First-principles data

According to PBEsol, Al at the Σ3 (111)[1-10] symmetric tilt grain boundary in bcc Mo (one solute atom per 0.69 nm²) (remark: only its sign in r2SCAN was checked against measurements) has a Rice-Wang change in cleavage work per impurity atom (negative when embrittling), impurity at its minimum-energy site on either cleaved surface of -0.55 eV.

At the RPBE level, Cu at the Σ7 (21-30)[0001] symmetric tilt grain boundary in hcp Ru (one solute atom per 0.61 nm²) (remark: only its sign in r2SCAN was checked against measurements; the host has moments that may be an artifact) shows a Rice-Wang change in cleavage work per impurity atom (negative when embrittling), impurity at its minimum-energy site on either cleaved surface of -0.91 eV.

At the RPBE level, C at the Σ9 (221)[1-10] symmetric tilt grain boundary in fcc Ir (one solute atom per 0.89 nm²) (remark: only its sign in r2SCAN was checked against measurements) shows a Rice-Wang change in cleavage work per impurity atom (negative when embrittling), impurity at its minimum-energy site on either cleaved surface of -0.58 eV.

At the RPBE+D4 level, Si substituting for Ni at the coincidence interface of NiAl(110) with two sheets of graphene (one solute atom per 1.04 nm², matched at 9:20 surface cells, rotated by 30°, graphene strained by 0.8% and -1.2%) (remark: the same calculation in r2SCAN missed its lab check; an idealized interface, with no sites tried inside the graphene; a lower, rearranged form isn't counted) shows a change in Griffith work of interfacial separation per solute atom (Rice-Wang, negative if embrittling), solute on the NiAl fracture surface of 0.01 eV.